Calculations on an O atom (bonded to 1 Ga and 3 Zn; 3.41 Å from the defect) at an O vacancy (charge +2; the missing O was bonded to 3 Zn; nearest metals Zn at 2.1 Å, Zn at 2.7 Å, Zn at 2.7 Å, Ga at 3.2 Å and Zn at 3.3 Å) in amorphous GaZnO_x (Ga/Zn = 1/2) with LAK on r2SCAN geometries (remark: such values missed their lab check; a learned potential made the glass; includes a lasting rearrangement of the glass; the sign means little, as η is near 1) yield a nuclear quadrupole coupling constant C_Q of ¹⁷O of 1.37 MHz.
Calculations on the ligand transfer F* + BBr3 → Br* + BFBr2, which hands Br to a top Ga atom (originally bonded to 5 F) on GaF3(01-12) at its fivefold site (2.01 nm² cell) with rev-vdW-DF2//r2SCAN+rVV10 (remark: r2SCAN+rVV10 missed its lab check on barriers; a lower path may exist; a more strongly bound state lies off this path; the saddle may be that of another motion) yield a largest cumulative energy rise from any state to a later one on the reaction and desorption pathway of 0.14 eV.
With HSE06-D3(BJ)//r2SCAN+rVV10 with a ωB97M-V cluster correction, we obtain for the etch step (*C)3Si• + CH2F2(g) → (*C)3SiF + CH2F(g) (the dangling bond taking F from CH2F2) on 4H-SiC(0001) with a monolayer of H (one on each outermost Si atom) (0.98 nm² cell) (remark: r2SCAN+rVV10 missed its lab check on barriers; on the hexagonally stacked one of this polytype's two terraces; semilocal DFT tends to lower or remove radicals' barriers) an energy barrier from the adsorbed reactants to the transition state of 1.00 eV, an E(TS) − E(separated reactants) of 0.87 eV, an E(TS) − E(adsorbed products) of 2.58 eV and a max(E_later − E_earlier) over all pairs of states on the reaction pathway, desorption included of 1.00 eV.
Calculations on an O atom (bonded to 3 Ga; 2.76 Å from the defect) at an O vacancy (charge 0; the missing O was bonded to 1 Ga and 2 Zn; nearest metals Ga at 1.4 Å, Zn at 1.5 Å, Zn at 1.8 Å, Ga at 3.3 Å and Ga at 3.4 Å) in amorphous GaZnO_x (Ga/Zn = 1/1) with r2SCAN meta-GGA (remark: not checked against measurements; a learned potential made the glass; with the core hole its sign may differ) yield an initial-state O 1s core-level binding energy shift relative to the O average in the defect-free film of 0.12 eV and an O 1s binding energy shift in the initial-state approximation, relative to the same atom without the defect of -0.09 eV.
Calculations on a perovskite (BaZrO3)_8 cell with 1 O missing and Ca occupying 1 of the Zr positions (lowest arrangement found, stress-free, space group Pm, pseudocubic axes a ≤ b ≤ c) with GGA-PBEsol (remark: not checked against measurements; the cell is polar, so this may be a frozen ferroelectric's response; includes local shifts around the defects) yield an ionic polarisation (point-charge model, formal valences) of 1.9 μC/cm².
Calculations on the second transition state in the aqueous cleavage of the Si-N bond of SiH(OH)2-NHSiH3 (a cluster model of silicon nitride) by F⁻ with NH4⁺ (3 further explicit waters, etchant at 1 mol/L, its parts already together, associative path; at this point: H transfer) with B3LYP-D4/C-PCM yield a Si–N(leaving group) distance of 1.933 Å and an imaginary frequency (absolute value) of 1080 cm⁻¹.
Calculations on the band of the bend of OH bonded to two Hf (the 5th highest in wavenumber of 7 such; 2 modes per cell) at the reacting site after the step O-HfCl3* + H2O → O-HfCl2(OH)* + HCl (earlier: HfCl4 binds at O-H and loses Cl as HCl) on amorphous HfO2 with 6.7 OH per nm² (1.2 nm² cell) with rev-vdW-DF2 (remark: not checked against measurements; one small patch, and a learned potential made the glass; the product may have lower forms) yield an IR intensity per cell with the field normal to the surface of 24 km/mol.
With HSE06 on r2SCAN+rVV10 geometries, we obtain for the P21/c monoclinic phase of Hf0.5Zr0.5O2 with Ba dopants at 3.12% of cation sites and charge-neutralizing O vacancies at 1.56% of sites (clamped to the polar phase's (001) plane at +3% biaxial strain, in its own lowest orientation, one quasi-random Zr16Hf15BaO63 cell) (remark: not checked against measurements) an energy referenced to the polar Pca21 film of -102.2 meV per formula unit.
Calculations on P at the Σ7 (321)[-111] symmetric tilt grain boundary in fcc Ir (substituting for Ir, 1.21 solute atoms per nm²) with PBEsol + SOC + Landauer transport (remark: the same calculation in r2SCAN missed its lab check on pure metals' clean boundaries; may not be converged) yield a RA_doped − RA_clean of 0.019 fΩ m², an area-specific resistance of 0.762 fΩ m², a mean electron reflectivity of 59.3 % and a Landauer G/A of 0.7784 ×10¹⁵ S/m².
With LAK on r2SCAN geometries, we obtain for an O atom (bonded to 1 Ga and 3 Zn; 2.92 Å from the defect) at interstitial H (charge -1; as H on metal; nearest metals Zn at 1.6 Å, Ga at 2.2 Å, Ga at 2.6 Å, Ga at 3.0 Å and Zn at 3.1 Å) in amorphous In-Ga-Zn oxide (In:Ga:Zn = 1:1:4) (remark: such values missed their lab check; a learned potential made the glass; usually not the lowest form at this charge; includes a lasting rearrangement of the glass) a nuclear quadrupole coupling constant C_Q of ¹⁷O of 2.25 MHz.
With r2SCAN meta-GGA, we obtain for polar orthorhombic (Pca21) HfO2 with Nd on 6.25% of the cation sites and compensating vacancies on 1.56% of the O sites ((111) film at -2% biaxial strain, one quasi-random Hf30Nd2O63 cell, uniform polarization reversal with the polar and spacer layers swapping roles) (remark: the same calculation in r2SCAN+rVV10 missed its lab check; real films switch at far lower fields) an E_c,int from the path's maximum slope, forward direction of 8.5 MV/cm and an intrinsic coercive field from the maximum slope of the switching path, backward of 9.0 MV/cm.
Calculations on a C atom (in C2CoO2; bonded to O and Co; one of 2 alike) of the adsorbed product of the step O-H* + CoCp(CO)2 → O-Co(CO)2* + CpH on α-Al2O3 (0001) (hydroxylated, bridging OH: 15.3 nm⁻²) (coverage 0.73 per nm²) with PBEsol ΔSCF on r2SCAN+rVV10 geometries (remark: not checked against measurements; the product may have lower forms; less sure, as electrons probably drifted into a level that the hole pulls down) yield a core-level C 1s binding-energy shift (relative to C bonded to O and Co in gaseous CoCp(CO)2) of -1.57 eV.
Calculations on a slab model of the orthorhombic Pca21 Hf0.5Zr0.5O2 (101) surface (free-standing, 8 cation layers) (polar axis c, Hf and Zr in alternate planes, with 3 HF taken up on each face per 37 Å² cell) with PBEsol on r2SCAN+rVV10 geometries (remark: not checked against measurements) yield a parent bulk phase energy with the monoclinic (P21/c) bulk set to zero of 55.2 meV per cation.
With r2SCAN+rVV10, we obtain for a shorted capacitor of polar (Pca21) Hf0.5Zr0.5O2 (001) between Ti-ended TiN(111) electrodes (8 cation planes thick, ordered alloy, rock-salt TiN strained to fit the film, abrupt single-domain model, polarization counted from cubic fluorite, with Y in place of all the outermost cations and 1/2 O removed for each outermost cation at its top interface, polarized away from the top interface, at the interface that the polarization points toward) (remark: not checked against measurements; the film became distorted at an interface; the film reconstructed here) an area-normalised count of contacts from film zirconium to electrode titanium of 13.9 per nm², a shortest distance from a film zirconium atom to an electrode titanium atom of 2.90 Å and an interatomic distance averaged over Zr(film)···Ti(electrode) contacts of 3.38 Å.
Calculations on an O atom (bonded to 2 Ga and 2 Zn; 2.66 Å from the defect) at an O vacancy (charge +2; the missing O was bonded to 2 Ga and 2 Zn; nearest metals Ga at 2.1 Å, Ga at 2.3 Å, Zn at 2.4 Å, Zn at 2.7 Å and Ga at 3.6 Å) in amorphous Ga-Zn oxide (Ga:Zn = 2:1) with LAK on r2SCAN geometries (remark: such values missed their lab check; a learned potential made the glass) yield a nuclear quadrupole coupling constant C_Q of ¹⁷O of -3.78 MHz.
With DD-r2SCAN, we obtain for substitutional N on the O site (N_O) in hexagonal La2O3 (net spin 1 μB at charge +6 and 0 μB at charge +5, in a metastable form at charge +5) (remark: it has rearranged away from the named sites; one charge is never the lowest (negative U); an unsure charge correction; from an extrapolated curve; such values missed their lab check) a Franck–Condon relaxation energy in charge state +6 after a vertical transition from charge state +5 of 1.56 eV and a HR factor, q = +6, starting at the q = +5 geometry of 42.
Calculations on diamond(111), with one H on each top C atom, after adsorbing 1.1 HCl per nm² (0.88 nm² cell) with r2SCAN+rVV10 (remark: a rebuilt layer, which a real surface needn't reach) yield a back-bond scission count per cell of 1.
Calculations on aqueous [Ce(H2PO2)(H2O)7]²⁺ (dodecahedral, doublet, ligand bound by 1 O; ligand, in any protonation state: hypophosphite) with B3LYP-D4/C-PCM with no outer waters yield an internuclear distance between the most positively charged H and the O bonded to it of 0.971 Å, a zero point energy E_ZP of 511.5 kJ/mol and a co-ordination number of the cerium centre of 8.
Calculations on the reaction Ru(Cp)* → Ru* + (Cp)* on Al/Ru-terminated RuAl(110) with r2SCAN+rVV10//rev-vdW-DF2 (remark: the same calculation in rev-vdW-DF2 missed its lab check; a much lower path may exist; DFT didn't follow the whole path; the slab's lower magnetic state isn't used) yield an energy barrier for the surface reaction from the adsorbed initial state of 1.59 eV.
With GGA-PBEsol, we obtain for the band of the symmetric C-H stretch of CH3 bonded to N (4 modes per cell) at the reacting site after the step O-Mo(NMe2)3* → O-MoH(NMe2)2* + MeN=CH2 (earlier: Mo(NMe2)4 binds at O-H and loses NMe2 as HNMe2) on OH-terminated α-cristobalite SiO2(101) with 4.9 single Si-OH groups per nm² (1.6 nm² cell) (remark: the product may have lower forms) an average bond length for the stretching mode of 1.108 Å.
Calculations on a Ga atom (with a share of the trapped electrons; neighbours O at 1.88, 1.91, 2.04 and 2.12 Å; nearest metal In at 2.75 Å; 2.75 Å from the defect) at interstitial H (charge -1; as a hydroxyl; nearest metals Zn at 2.4 Å, Zn at 2.4 Å, Zn at 2.4 Å, Ga at 2.6 Å and In at 2.7 Å) in amorphous In-Ga-Zn-O (In:Ga:Zn = 5:1:6) with r2SCAN meta-GGA (remark: a learned potential made the glass; it may ionize in a larger cell; metals trap two of the electrons, and in HSE06 such forms are almost never as stable as charge +1; includes a lasting rearrangement of the glass) yield a n_s(defect) − n_s(no defect) within the same atom's sphere of 0.09.
Calculations on an ordered alloy with O substituting for 1 of 16 Ge atoms in Ge (Fd-3m, cubic) (neutral Ge15O cell of symmetry Imm2, in shear on (111) along [11-2], other stresses relaxed) with r2SCAN meta-GGA (remark: the cell distorts with no load, and only one orientation of that was followed) yield a shear stress based on instantaneous area at a shear strain γ of 1.4% of 0.46 GPa, a shear stress based on instantaneous area at a shear strain γ of 3.5% of 1.15 GPa, a shear stress based on instantaneous area at a shear strain γ of 7% of 2.15 GPa, a shear stress based on instantaneous area at a shear strain γ of 10.5% of 3.01 GPa, a shear stress based on instantaneous area at a shear strain γ of 14% of 3.69 GPa and a shear stress based on instantaneous area at a shear strain γ of 17.5% of 4.17 GPa.
Calculations on Ca impurity in cubic NiAl (Pm-3m, cubic) (rich limits set by the pure elements or spontaneous vacancies, ignoring other compounds) with RPBE on r2SCAN geometries (remark: the same calculation in r2SCAN missed its lab check; may not be converged with the cell's size; this route is in doubt) yield an activation energy for Ni-vacancy-mediated diffusion at equilibrium under Ni-rich conditions, referenced to the most stable site of 5.78 eV and an Al-rich equilibrium activation enthalpy of diffusion via V_Ni, with its most stable site as the zero of energy of 2.65 eV.
With G0W0@ωB97X-D3(BJ)//ωB97X-D3(BJ), we obtain for gaseous MgH(OH) (name: hydrido(hydroxo)magnesium) a binding energy of the occupied level numbered 1 from the HOMO, degenerate sets counted once of 10.7 eV.